{"formula": "cubic LiMgAuSn", "sg": "F-43m, no. 216", "xc": "r²SCAN", "ρ [g/cm^3]": 7.92, "E_compound − E_competing phases [meV/atom]": 71, "cohesive energy [eV per atom]": 2.91, "DOS(EF) [per eV per atom]": 0.13}
{"formula": "tetragonal Cs2PdI5", "sg": "P4/mmm, no. 123", "xc": "r²SCAN+rVV10", "cell volume per atom [Å³/atom]": 43.9}
{"formula": "La3TiBi5", "sg": "P63/mcm", "xc": "r²SCAN+rVV10", "shear elastic modulus [GPa]": 32, "modulus of elasticity [GPa]": 81}
{"formula": "monoclinic NaLuSi2O6", "sg": "C2/c, no. 15", "xc": "r²SCAN", "cell volume per atom [Å³/atom]": 12.2}
{"formula": "hexagonal NaBeAs", "sg": "P63/mmc, no. 194", "xc": "HSE06", "computed energy band gap [eV]": 1.98}
{"formula": "hexagonal LuGaO3", "sg": "P63/mmc, no. 194", "case": "gap: HSE06, wavelength: 589, thickness: 500", "xc": "r²SCAN with independent particles and HSE06's gap, at long wavelengths", "n(0) (IPA)": 1.93, "static birefringence Δn (IPA)": 0.026}
{"formula": "HfNbSi4", "sg": "Amm2", "xc": "r²SCAN", "magnetization M [μB per atom]": 0.00}
{"formula": "monoclinic Mg4Ir4GaP", "sg": "C2, no. 5", "xc": "r²SCAN", "computed energy band gap [eV]": 0.00}
{"formula": "perovskite KMgF3", "sg": "Pm-3m, no. 221", "case": "start: r²SCAN", "xc": "GW (G₀W₀@r²SCAN)", "computed energy band gap [eV]": 12.42}
{"formula": "hexagonal CeRhAs", "sg": "P-6m2, no. 187", "xc": "r²SCAN", "ΔHf [eV per atom]": -1.23}
{"formula": "cubic Cs2TlMoF6", "sg": "Fm-3m, no. 225", "xc": "PBE", "computed smallest direct gap [eV]": 1.84}
{"formula": "monoclinic Tl2GeTe3", "sg": "P21/c, no. 14", "xc": "r²SCAN+rVV10", "K0 [GPa]": 23}
{"formula": "hexagonal LiCo3Rh4", "sg": "P-6m2, no. 187", "xc": "r²SCAN", "maximum atomic magnetic moment μ_max [μ_B]": 2.22, "μ_0M_s [T]": 1.03, "abs(P(EF)) [%]": 55, "energy advantage of parallel spin alignment over the best alternative arrangement [meV per magnetic atom]": 77}
{"formula": "4H-BaCrO3", "sg": "P63/mmc", "xc": "r²SCAN+U", "maximum atomic magnetic moment μ_max [μ_B]": 1.85, "μ_0M_s [T]": 0.36, "abs(P(EF)) [%]": 100, "energy advantage of parallel spin alignment over the best alternative arrangement [meV per magnetic atom]": 10}
{"formula": "tetragonal ThAsTe", "sg": "I4/mmm, no. 139", "xc": "r²SCAN+rVV10", "shear elastic modulus [GPa]": 44, "modulus of elasticity [GPa]": 113}
{"formula": "monoclinic Li2CoO3", "sg": "C2/m, no. 12", "xc": "r²SCAN+U+rVV10", "cell volume per atom [Å³/atom]": 7.9}
{"formula": "trigonal SrGe2Cl4", "sg": "P-3m1, no. 164", "xc": "HSEsol", "ΔHf [eV per atom]": -1.45}
{"formula": "tetragonal TlCoF4", "sg": "P4/mbm, no. 127", "xc": "r²SCAN+U", "magnetization M [μB per atom]": 0.00}
{"formula": "ThCoNi4", "sg": "P-6m2", "xc": "r²SCAN", "magnetization M [μB per atom]": 0.39}
{"formula": "La2Rh", "sg": "Pnma", "xc": "PBE", "magnetization M [μB per atom]": 0.00}
{"formula": "tetragonal IrAu3Zn4", "sg": "I4/mmm, no. 139", "xc": "r²SCAN", "K0 [GPa]": 160}
{"formula": "rhombohedral OH3Br", "sg": "R3m, no. 160", "xc": "PBE", "computed smallest direct gap [eV]": 4.75}
{"formula": "cubic Cs2AgMoCl6", "sg": "Fm-3m, no. 225", "xc": "r²SCAN", "ΔHf [eV per atom]": -1.60}
{"formula": "BeC2O", "sg": "P-6m2", "xc": "PBE", "ΔHf [eV per atom]": -1.23}